scalar-relativistic r2SCAN gives a pair of neutral Sr and La atoms in vacuum (Φ = V/VC, with VC the bare-nucleus Coulomb repulsion, lowest electronic state found) (remark: not checked against measurements; r2SCAN's free La atom has a configuration that isn't the lowest in CCSD(T)) a screening function (1.8 Å apart) of 0.000823, a screening function (2 Å apart) of 0.000421, a screening function (2.2 Å apart) of 0.000200, a screening function (2.4 Å apart) of 8.4e-05, a screening function (2.6 Å apart) of 1.97e-05 and a screening function (2.8 Å apart) of -2.4e-05.